Calculated properties

| Crystal | System | Method | Remark | Work function of the uncoated surface [eV] |
|---|---|---|---|---|
| (111) face of bare copper | ordered monolayer of the thiol C10H5F17S (R-SH → RS* + ½ H2, R = 1H,1H,2H,2H-perfluorodecyl), 3.04 molecules per nm², 1 per cell | rev-vdW-DF2 | not checked against measurements | 5.06 |